Simulation summary

monoclinic NbOBr$_2$Cl in C2 was studied in r2SCAN+rVV10, where its C$_{11}$ equals 24.9 GPa, its C$_{12}$ equals 6.9 GPa, its C$_{13}$ equals 4.6 GPa, its C$_{22}$ equals 86.3 GPa, its C$_{23}$ equals 10.4 GPa and its C$_{33}$ equals 35.7 GPa.